Simulation summary

| Crystal | Case | Functional | Remark | Result |
|---|---|---|---|---|
| a-SiCN:H with 39 at.% H (modeled as Si36N22C28H54) | reaction Si-CH3 + HF → Si-F + CH4 of one molecule with one Si-CH3 bond, one typical scissile bond (1.87 Å), attack at Si bearing 1 H and 3 C, leaving-group C attached to 3 H and 1 Si at 105°, 113° and 114° to the scissile bond | r2SCAN+rVV10 | this method missed its lab check on reaction energies; the glass is a bond-switching model | reaction free energy ΔG (T = 25 °C, p = 1 bar for each gas, byproduct desorbed into the gas) -1.63 eV; reaction free energy ΔG (T = 400 °C, p = 1 bar for each gas, byproduct desorbed into the gas) -1.62 eV; reaction free energy ΔG (T = 900 °C, p = 1 bar for each gas, byproduct desorbed into the gas) -1.56 eV |
| BPSG with an atomic ratio B:P:Si = 3:2:14 (modeled as Si28B6P4O75) | reaction B-O + HCl → B-Cl + H-O of one molecule with one B-O bond, attack on B with 3 O ligands, at one bond of length 1.37 Å selected for a low TS, leaving O attached to 1 B and 1 Si at 127° relative to the bond | r2SCAN+rVV10 | this method missed its lab check on reaction energies; the glass is a bond-switching model; the attacked bond doesn't fully break | free energy change of the reaction at 25 °C with every gaseous species at 1 bar 0.60 eV; free energy change of the reaction at 400 °C with every gaseous species at 1 bar 1.18 eV; free energy change of the reaction at 900 °C with every gaseous species at 1 bar 1.93 eV |
| Si27C18O45H54 model of organosilicate glass (SiCOH) with a methyl-to-silicon ratio of 2:3 | reaction Si-CH3 + H2S → Si-SH + CH4 of one molecule with one Si-CH3 bond, representative scissile bond of 1.83 Å, attacked Si center bearing 3 O and 1 C, departing C bearing 3 H and 1 Si, angled 109°, 110° and 113° from that bond | r2SCAN+rVV10 | this method missed its lab check on reaction energies; the glass is a bond-switching model | reaction free energy ΔG (T = 25 °C, p = 1 bar for each gas, byproduct desorbed into the gas) -0.51 eV; reaction free energy ΔG (T = 400 °C, p = 1 bar for each gas, byproduct desorbed into the gas) -0.40 eV; reaction free energy ΔG (T = 900 °C, p = 1 bar for each gas, byproduct desorbed into the gas) -0.25 eV |
| a-SiOCN containing 11 at.% H (Si40O40N18C10H14 cell) | reaction Si-C + H2O → Si-OH + H-C of one molecule with one Si-C bond, for cleavage of one typical 1.88 Å bond between the Si under attack (bound to 2 O, 1 N, 1 C) and the departing C (bound to 2 H, 2 Si, at 106°, 106° and 129° to that bond) | r2SCAN+rVV10 | this method missed its lab check on reaction energies; the glass is a bond-switching model | free energy change of the reaction at 25 °C with every gaseous species at 1 bar 0.69 eV; free energy change of the reaction at 400 °C with every gaseous species at 1 bar 1.34 eV; free energy change of the reaction at 900 °C with every gaseous species at 1 bar 2.17 eV |
| non-crystalline SiC hydrogenated to 42 at.% H (cell formula Si40C44H60) | reaction Si-C + H2 → Si-H + H-C of one molecule with one Si-C bond, at one 2.1 Å bond picked for a low product, with the attacked Si bonded to 4 C, and the leaving C to 4 Si at angles of 98°, 109° and 128° to the bond | r2SCAN+rVV10 | this method missed its lab check on reaction energies; the glass is a bond-switching model | free energy change of the reaction at 25 °C with every gaseous species at 1 bar -0.23 eV; free energy change of the reaction at 400 °C with every gaseous species at 1 bar 0.30 eV; free energy change of the reaction at 900 °C with every gaseous species at 1 bar 1.01 eV |
| a-SiN:H ([H] = 20 at.%, cell composition Si44N62H26) | reaction Si-H + HBr → Si-Br + H2 of one molecule with one Si-H bond, local environment of one 1.48 Å bond selected for low product-state energy: target Si linked to 1 H and 3 N, outgoing H to 1 Si | r2SCAN+rVV10 | this method missed its lab check on reaction energies; the glass is a bond-switching model | reaction free energy ΔG (T = 25 °C, p = 1 bar for each gas, byproduct desorbed into the gas) -1.16 eV; reaction free energy ΔG (T = 400 °C, p = 1 bar for each gas, byproduct desorbed into the gas) -1.08 eV; reaction free energy ΔG (T = 900 °C, p = 1 bar for each gas, byproduct desorbed into the gas) -1.00 eV |
| Si2N2O (amorphous) | reaction Si-O + HF → Si-F + H-O of one molecule with one Si-O bond, at one 1.68 Å bond selected for a low product energy, attacked Si coordinated by 3 O and 1 N, leaving O by 2 Si, Si–O–Si angle 89° | r2SCAN+rVV10 | this method missed its lab check on reaction energies; a learned potential made the glass; other bonds change too; the molecule splits at another bond first | free energy change of the reaction at 25 °C with every gaseous species at 1 bar -0.84 eV; free energy change of the reaction at 400 °C with every gaseous species at 1 bar -0.26 eV; free energy change of the reaction at 900 °C with every gaseous species at 1 bar 0.48 eV |
| F-doped silicon oxide (SiOF) with 7 at.% F (amorphous Si36F8O68 model) | reaction Si-O + NH3 → Si-NH2 + H-O of one molecule with one Si-O bond, scission of a representative 1.62 Å bond, with 4 O around the attacked silicon and 2 Si subtending 150° at the leaving oxygen | r2SCAN+rVV10 | this method missed its lab check on reaction energies; the glass is a bond-switching model | free energy change of the reaction at 25 °C with every gaseous species at 1 bar 1.29 eV; free energy change of the reaction at 400 °C with every gaseous species at 1 bar 1.93 eV; free energy change of the reaction at 900 °C with every gaseous species at 1 bar 2.73 eV |
| a-SiBCN containing 8 at.% H (Si28B24N54C8H10 cell) | reaction Si-N + H2 → Si-H + H-N of one molecule with one Si-N bond, at one 1.9 Å bond picked for a low product, with the attacked Si bonded to 3 N and 1 C, and the leaving N to 1 B and 2 Si at angles of 103° and 154° to the bond | r2SCAN+rVV10 | this method missed its lab check on reaction energies; the glass is a bond-switching model; other bonds change too; this glass's gap and easiest reactions may be those of defects | free energy change of the reaction at 25 °C with every gaseous species at 1 bar -1.12 eV; free energy change of the reaction at 400 °C with every gaseous species at 1 bar -0.60 eV; free energy change of the reaction at 900 °C with every gaseous species at 1 bar 0.11 eV |
| borosilicate glass with an atomic ratio B:Si = 4:15 (modeled as Si30B8O72) | reaction B-O + NH3 → B-NH2 + H-O of one molecule with one B-O bond, one representative bond, r = 1.36 Å, attacked atom B (neighbors O ×3), leaving atom O (neighbors B ×1, Si ×1, bond angle 143°) | r2SCAN+rVV10 | this method missed its lab check on reaction energies; the glass is a bond-switching model | free energy change of the reaction at 25 °C with every gaseous species at 1 bar 0.74 eV; free energy change of the reaction at 400 °C with every gaseous species at 1 bar 1.36 eV; free energy change of the reaction at 900 °C with every gaseous species at 1 bar 2.14 eV |
| organosilicate glass (SiCOH) with CH3/Si = 1/3 (Si30C10O55H30 model) | reaction Si-O + H2O → Si-OH + H-O of one molecule with one Si-O bond, one bond selected for low ETS, r = 1.64 Å, θ(Si–O–Si) = 124°, nearest neighbors of attacked Si: 3 O and 1 C, of leaving O: 2 Si | r2SCAN+rVV10 | this method missed its lab check on reaction energies; the glass is a bond-switching model | free energy change of the reaction at 25 °C with every gaseous species at 1 bar 0.20 eV; free energy change of the reaction at 400 °C with every gaseous species at 1 bar 0.81 eV; free energy change of the reaction at 900 °C with every gaseous species at 1 bar 1.58 eV |
| Ta2O5 (amorphous) | reaction Ta-O + HF → Ta-F + H-O of one molecule with one Ta-O bond, one bond selected for low E_product, r = 1.89 Å, θ(Ta–O–Ta) = 151°, nearest neighbors of attacked Ta: 6 O, of leaving O: 2 Ta | r2SCAN+rVV10 | this method missed its lab check on reaction energies; a learned potential made the glass; other bonds change too; the search is unsure in glasses with a metal; the molecule splits at another bond first; the attacked bond doesn't fully break | free energy change of the reaction at 25 °C with every gaseous species at 1 bar -0.88 eV; free energy change of the reaction at 400 °C with every gaseous species at 1 bar -0.29 eV; free energy change of the reaction at 900 °C with every gaseous species at 1 bar 0.49 eV |
| amorphous organosilicate dielectric (SiCOH) containing one -CH3 group per silicon atom (simulated as Si22C22O33H66) | reaction Si-O + HBr → Si-Br + H-O of one molecule with one Si-O bond, one bond chosen as representative, 1.63 Å long, coordination 3 O + 1 C at the attacked Si and 2 Si at the leaving O, angle at that O 133° | r2SCAN+rVV10 | this method missed its lab check on reaction energies; the glass is a bond-switching model | free energy change of the reaction at 25 °C with every gaseous species at 1 bar 1.04 eV; free energy change of the reaction at 400 °C with every gaseous species at 1 bar 1.59 eV; free energy change of the reaction at 900 °C with every gaseous species at 1 bar 2.30 eV |
| hydrogenated amorphous silicon, with 10% H (modelled as H12Si108) | reaction Si-H + H2O → Si-OH + H2 of one molecule with one Si-H bond, at one 1.5 Å bond picked for a low transition state, with the attacked Si bonded to H at 1.50, Si at 2.30, Si at 2.32 and Si at 2.32 Å, and the leaving H to 1 Si | r2SCAN+rVV10 | this method missed its lab check on reaction energies; a learned potential made the glass; some cells of the glass have a lower form | reaction free energy ΔG (T = 25 °C, p = 1 bar for each gas, byproduct desorbed into the gas) -0.81 eV; reaction free energy ΔG (T = 400 °C, p = 1 bar for each gas, byproduct desorbed into the gas) -0.73 eV; reaction free energy ΔG (T = 900 °C, p = 1 bar for each gas, byproduct desorbed into the gas) -0.67 eV |
| HfO2 (amorphous) | reaction Hf-O + CH3OH → Hf-OCH3 + H-O of one molecule with one Hf-O bond, at one 2.25 Å bond selected for low product energy, attacked Hf coordinated by 6 O, leaving O by 3 Hf, Hf–O–Hf angles of 106° and 140° to the breaking bond | r2SCAN+rVV10 | this method missed its lab check on reaction energies; a learned potential made the glass; other bonds change too; the search is unsure in glasses with a metal; the molecule splits at another bond first; the attacked bond doesn't fully break | free energy change of the reaction at 25 °C with every gaseous species at 1 bar 0.33 eV; free energy change of the reaction at 400 °C with every gaseous species at 1 bar 1.10 eV; free energy change of the reaction at 900 °C with every gaseous species at 1 bar 2.06 eV |
| hydrogenated amorphous silicon carbonitride (SiCN:H) with 21% H (modelled as Si46N32C26H28) | reaction Si-N + NH3 → Si-NH2 + H-N of one molecule with one Si-N bond, at one 1.86 Å bond picked as typical, with the attacked Si bonded to 2 N and 2 C, and the leaving N to 3 Si at angles of 117° and 128° to the bond | r2SCAN+rVV10 | this method missed its lab check on reaction energies; the glass is a bond-switching model; other bonds change too; this glass's gap and easiest reactions may be those of defects; counted from a lower form of the glass | free energy change of the reaction at 25 °C with every gaseous species at 1 bar 1.78 eV; free energy change of the reaction at 400 °C with every gaseous species at 1 bar 2.46 eV; free energy change of the reaction at 900 °C with every gaseous species at 1 bar 3.34 eV |